Computed values

With harmonic transition-state theory on rev-vdW-DF2, we obtain for the reaction Hacac* → acac* + H* on Al/Co-terminated CoAl(110) (Hacac: acetylacetone (enol), acac: acetylacetonate) (remark: this method missed its lab check on barriers) a log10 of the forward rate constant in s⁻¹ (200 °C) of 12.1, a log10 of the forward rate constant in s⁻¹ (300 °C) of 12.3, a log10 of the forward rate constant in s⁻¹ (400 °C) of 12.4, a log10 of the backward rate constant in s⁻¹ (300 °C, per site at unit coverages) of 1.9 and a log10 of the reaction probability per collision from the gas (300 °C) of 0.0.